Simulation summary

r2SCAN+rVV10 gives C28H18Cl6 (P-1) a ΔE_f of -0.03 eV per atom.
r²SCAN gives MgZrPt2 (Fm-3m) a stiffness coefficient c11 of 193 GPa, a stiffness coefficient c12 of 147 GPa and a stiffness coefficient c44 of 58.3 GPa.
r2SCAN shifted to the HSE06 gap gives Be4H7Cl (Pmn21) a long-wavelength limit of the optical refractive index n_∞ of 1.70, an electronic part of the relative permittivity (ε_el) of 2.87, an index of refraction at 589 nm of 1.72, a Δn (long-wavelength limit) of 0.023, a birefringence at a wavelength of 589 nm of 0.025 and an Abbe no. of 43.
r2SCAN shifted to the HSE06 gap predicts that monoclinic B₃AsO₆ (C2, monoclinic) has a refractive index for 589 nm light polarised parallel to the b-axis of 1.67, an index of refraction at 40° to the a-axis for a wavelength of 589 nm of 1.72 and a refractive index at 25° from [001] at a wavelength of 589 nm of 1.87.